compound, space group, system, method, volume per atom [Å³/atom]
HfTiAsSb, P3m1, "P3m1 ordered phase, 12% dissimilar pairs", PET-OMAD-S (machine-learned potential), 20.1
Sr2ZnSb2, Cmc21, -, MACE-MPA-0 (machine-learned potential), 32.6